Zn4Ga2Al [R-3m] by r2SCAN meta-GGA => reflectance at a wavelength of 450 nm 89 %, reflectance at a wavelength of 550 nm 88 %, reflectance at a wavelength of 633 nm 88 %, reflectance at a wavelength of 650 nm 88 %